DFT results

triclinic Y$_6$NiBr$_{10}$ [P$\bar{1}$], (010) facet, slab thickness = 8.1 Å | HISS (remark: doubtful: it includes the strain energy of another functional's geometry) | surface energy 0.09 J m-2
orthorhombic CdSnO$_3$ [Pnma], (001) facet, slab thickness = 11.0 Å | WC (remark: doubtful: it includes the strain energy of another functional's geometry) | surface energy 1.33 J m-2
tetragonal Y$_2$ZrP$_3$ [I4/mmm], (100) facet, slab thickness = 3.9 Å | PBEsol | surface energy 1.46 J m-2
orthorhombic YNiAl$_2$ [Cmmm], (100) facet, slab thickness = 6.2 Å | PBEsol | surface energy 1.62 J m-2
Ti6CN3 [P21/m], (001) surface, 8.3 Å film | PET-OMat-S (machine-learned potential) | surface energy 2.35 J m-2
tetragonal HfTi$_2$Al$_4$ [I4/mmm], (101) facet, slab thickness = 4.1 Å | SOGGA | surface energy 2.05 J m-2
tetragonal CrCu$_8$ [I4/mmm], (001) facet, slab thickness = 7.3 Å | HSE06 (remark: doubtful: it includes the strain energy of another functional's geometry) | surface energy 1.37 J m-2
tetragonal CaRuAsF [P4/nmm], (100) facet, slab thickness = 12.1 Å | r2SCAN | surface energy 1.33 J m-2
tetragonal Cd$_2$SnSiP$_4$ [I$\bar{4}$], (100) facet, slab thickness = 8.6 Å | LDA (remark: doubtful: it includes the strain energy of another functional's geometry) | surface energy 0.96 J m-2
tetragonal MgTe [P4$_2$/mnm], (100) facet, slab thickness = 15.5 Å | r2SCAN | surface energy 0.26 J m-2
tetragonal Ta$_4$FePt [P4/mcc], (101) facet, slab thickness = 7.9 Å | PBEsol | surface energy 2.88 J m-2
BaCoO2 [P3121], (10-10) surface, 6.6 Å film | HSE06 | surface energy 0.72 J m-2
tetragonal YZrBi [I4/mmm], (100) facet, slab thickness = 6.4 Å | SevenNet-0 (machine-learned potential) | surface energy 0.90 J m-2
rhombohedral PtPdSi$_4$ [R$\bar{3}$m], (11$\bar{2}$0) facet, slab thickness = 4.1 Å | PBEsol | surface energy 1.18 J m-2
rhombohedral Ga$_4$AlP$_3$As$_2$ [R3m], (11$\bar{2}$0) facet, slab thickness = 3.9 Å | optB88-vdW (remark: doubtful: it includes the strain energy of another functional's geometry) | surface energy 0.70 J m-2
monoclinic MoGaO$_3$ [C2/c], (110) facet, slab thickness = 13.4 Å | r2SCAN (remark: not the ground state) | surface energy 1.03 J m-2
Y4ScS4 [I4/m], (100) surface, 8.4 Å film | r2SCAN+SOC | surface energy 0.93 J m-2
hexagonal Ti$_3$Co$_2$Au$_3$ [P$\bar{6}$2m], (10$\bar{1}$0) facet, slab thickness = 11.8 Å | PET-OMat-S (machine-learned potential) | surface energy 2.08 J m-2
tetragonal NbRhAl$_2$ [P4/mmm], (110) facet, slab thickness = 10.4 Å | r2SCAN+D3(BJ)-ATM | surface energy 2.29 J m-2
tetragonal Y$_5$AsSb$_4$ [I4/mmm], (110) facet, slab thickness = 12.1 Å | r2SCAN | surface energy 0.59 J m-2
Mg4CuZn [I422], (100) surface, 9.8 Å film | r2SCAN | surface energy 1.06 J m-2
trigonal Ti$_2$Co$_2$NiSi$_4$ [P$\bar{3}$m1], (11$\bar{2}$0) facet, slab thickness = 5.7 Å | PBEsol | surface energy 2.00 J m-2
Cs2CeCl6(111) [Fm-3m], 6.1 Å thick | MACE-MPA-0 (machine-learned potential) | surface energy 0.05 J m-2
orthorhombic Mg$_5$Rh$_6$Te [Cmmm], (010) facet, slab thickness = 6.6 Å | BEEF-vdW (remark: doubtful: it includes the strain energy of another functional's geometry) | surface energy 1.61 J m-2